PBEsol, from the optical spectrum gives CaIr2Si2 (space group I4/mmm) (wavelength: 532, thickness: 10) a plasma energy of the free electrons of 4.50 eV.
r2SCAN+rVV10, from the optical spectrum predicts that BeAs (space group P4/nmm) has a plasma energy of the free electrons of 6.86 eV.
r2SCAN, from the optical spectrum predicts that TiTaS4 (space group P2/m) has a plasma energy of the free electrons of 3.43 eV.
r2SCAN+rVV10, from the optical spectrum predicts that CsTh2Se6 (space group Immm) has a plasma energy of the free electrons of 3.94 eV.
PBEsol, from the optical spectrum gives Nb2In7C (space group R-3m) (wavelength: 633, thickness: 10) a plasma energy of the free electrons of 5.26 eV.
r2SCAN+rVV10, from the optical spectrum predicts that CuSe2 (copper diselenide) (space group Pnnm) has a plasma energy of the free electrons of 4.78 eV. In the lab, CuSe2 (phase not stated) shows a plasma energy of 5.4 eV (approximate, free-carrier part with interband transitions removed, reflectivity Drude-oscillator fit).
PBE, from the optical spectrum gives ordered Na0.5Li0.5In (space group F-43m) (wavelength: 633, thickness: 10) a plasma energy of the free electrons of 3.82 eV.
r2SCAN+rVV10, from the optical spectrum predicts that AgTe2 (space group P21/c) (wavelength: 633, thickness: 10) has a plasma energy of the free electrons of 3.40 eV.
r2SCAN, from the optical spectrum predicts that TaNbS (space group P4/nmm) (wavelength: 633, thickness: 10) has a plasma energy of the free electrons of 3.39 eV.
PBEsol, from the optical spectrum predicts that LiTi2B2H2 (space group R-3m) (wavelength: 633, thickness: 10) has a plasma energy of the free electrons of 3.48 eV.
r2SCAN, from the optical spectrum gives SrMg3Ga (space group P4/nmm) a plasma energy of the free electrons of 3.47 eV.
PBE, from the optical spectrum gives Ta3N4 (space group Pm-3m) (wavelength: 633, thickness: 20) a plasma energy of the free electrons of 7.54 eV.
r2SCAN, from the optical spectrum gives YAl (space group Pm-3m) a plasma energy of the free electrons of 3.77 eV.
r2SCAN, from the optical spectrum gives KHgCl (space group Cmcm) (wavelength: 633, thickness: 10) a plasma energy of the free electrons of 1.90 eV.
r2SCAN+rVV10, from the optical spectrum predicts that Hg2GeSe (space group P-3m1) has a plasma energy of the free electrons of 3.11 eV.
r2SCAN, from the optical spectrum predicts that Nb2N3 (space group P-4m2) has a plasma energy of the free electrons of 3.71 eV.
PBE, from the optical spectrum predicts that Ni2GaAl2 (space group P-3m1) (wavelength: 633, thickness: 10) has a plasma energy of the free electrons of 5.34 eV.
r2SCAN, from the optical spectrum predicts that CaCdPb (space group P-62m) has a plasma energy of the free electrons of 2.11 eV.
r2SCAN, from the optical spectrum predicts that CuAu2Zn (space group Fm-3m) has a plasma energy of the free electrons of 9.43 eV.
r2SCAN, from the optical spectrum gives Heusler Fe2VSi a plasma energy of the free electrons of 3.83 eV.
r2SCAN, from the optical spectrum gives BiThTe (space group P4/nmm) a plasma energy of the free electrons of 4.42 eV.
r2SCAN, from the optical spectrum gives Pd2Al (space group Pnma) a plasma energy of the free electrons of 5.02 eV.
PBE, from the optical spectrum gives SrBiI (space group P4/nmm) (wavelength: 633, thickness: 10) a plasma energy of the free electrons of 4.96 eV.
r2SCAN, from the optical spectrum predicts that MgPd2Tl (space group Fm-3m) has a plasma energy of the free electrons of 7.44 eV.
PBEsol, from the optical spectrum predicts that Ag3O2 (space group Immm) (wavelength: 633, thickness: 10) has a plasma energy of the free electrons of 3.03 eV.
r2SCAN, from the optical spectrum predicts that Au4Cd (space group I4/m) has a plasma energy of the free electrons of 8.66 eV.
r2SCAN, from the optical spectrum gives L10 TiRh a plasma energy of the free electrons of 5.44 eV.
r2SCAN, from the optical spectrum predicts that Li5Zr2N4 (space group P-3m1) has a plasma energy of the free electrons of 3.34 eV.
r2SCAN+rVV10, from the optical spectrum gives K3Cu4S4 (space group P2/m) a plasma energy of the free electrons of 1.78 eV.
r2SCAN+rVV10, from the optical spectrum gives Hg9O (space group R-3m) a plasma energy of the free electrons of 5.39 eV.
r2SCAN, from the optical spectrum gives Ca2GaGe3 (space group P63/mmc) a plasma energy of the free electrons of 3.61 eV.
r2SCAN, from the optical spectrum gives RbAu (rubidium auride) (space group I41/amd) a plasma energy of the free electrons of 3.97 eV.